When AuI4KO12 (No. 5) (temperature: 300 K) is calculated with r2SCAN meta-GGA, the heat-carrier mean free path (median) is 9.5 nm, the median group velocity vg of the heat carriers is 1.6 km s⁻¹ and the median relaxation time of heat-carrying phonons is 5.4 ps.
When dipotassium zinc diphosphate (No. 136) (temperature: 300 K) is calculated with r2SCAN meta-GGA, the upper cut-off frequency enclosing 50% of the integrated spectral thermal conductivity κ(ω) is 47 1/cm and the upper cut-off frequency enclosing 90% of the integrated spectral thermal conductivity κ(ω) is 149 1/cm.
We ran r2SCAN meta-GGA on N4WZn3 (No. 31) and found that its constant-volume specific heat (Cv, 298 K) is 0.344 J/g·K.
We ran r2SCAN with spin–orbit coupling on electrons in La3Ga3Al2SnO14 (P321) and found that its S at carrier concentration 1e+18 cm⁻³ and T = 300 K is -394 uV/K, its S at carrier concentration 1e+19 cm⁻³ and T = 300 K is -204 uV/K and its S at carrier concentration 1e+20 cm⁻³ and T = 300 K is -64 uV/K.
When HoInPt2 (No. 194) is calculated with r2SCAN meta-GGA, the centroid of the Ho-projected phonon DOS is 101 1/cm, the centroid of the Pt-projected phonon DOS is 92 1/cm and the centroid of the In-projected phonon DOS is 134 1/cm.
When holes in 15R-ZnS (R3m) is calculated with HSE06 with spin–orbit coupling, the S at carrier concentration 1e+18 cm⁻³ and T = 900 K is 714 uV/K, the S at carrier concentration 1e+19 cm⁻³ and T = 900 K is 516 uV/K and the S at carrier concentration 1e+21 cm⁻³ and T = 900 K is 147 uV/K.
We ran r2SCAN with spin–orbit coupling on free holes in tellurium (No. 148) (remark: The undoped crystal's own electrons and holes change the coefficient by 10 μV/K or more up to 10¹⁸ per cm³ at 600 K and up to 10²⁰ at 900 K, and the second set's often at heavier doping and lower temperature too. Those values hang on the gap, and on giving electrons and holes the same relaxation time. r2SCAN usually makes a gap too narrow. HSE06 gives these bands a gap of 0.77 eV) and found that its maximum S²σ/τ at 300 K is 55 ×10¹⁰ W/(m K² s), its maximum S²σ/τ at 600 K is 110 ×10¹⁰ W/(m K² s) and its maximum S²σ/τ at 900 K is 140 ×10¹⁰ W/(m K² s).
We ran r2SCAN+rVV10 and r2SCAN on gallium sesquitelluride (No. 44) and found that its stiffness matrix element C11 is 77.3 GPa, its stiffness matrix element C12 is 6.2 GPa, its stiffness matrix element C13 is 18.2 GPa, its stiffness matrix element C22 is 65.0 GPa, its stiffness matrix element C23 is 19.4 GPa and its stiffness matrix element C33 is 43.7 GPa.
When Ag2F8Pt (No. 12) is calculated with r2SCAN and HSE06, the maximum polar-mode LO frequency ωLO is 613 1/cm.
We ran r2SCAN meta-GGA on lanthanum orthotellurate (No. 19) and found that its na is 1.971, its nb is 1.951 and its refractive index nc (E ∥ c) is 1.965.
When MAX-phase CGaMo2 is calculated with r2SCAN meta-GGA, the superconducting gap Δ is 1.6 meV, the spread in the pairing gap Δ is 53 %, the London penetration depth λL is 51 nm, the coherence length is 36 nm, the electronic heat capacity coefficient renormalised by electron-phonon coupling is 9.7 mJ/(K² mol of formula units) and the D(EF) including both spins is 0.55 per eV per atom.
We ran r2SCAN meta-GGA on BaHgO2 (No. 166) and found that its vibrational Helmholtz free energy at 50 K is 40 meV/atom, its vibrational Helmholtz free energy at 100 K is 34 meV/atom, its vibrational Helmholtz free energy at 200 K is 12 meV/atom, its vibrational Helmholtz free energy at 298 K is -19 meV/atom, its vibrational Helmholtz free energy at 600 K is -157 meV/atom and its vibrational Helmholtz free energy at 1000 K is -397 meV/atom.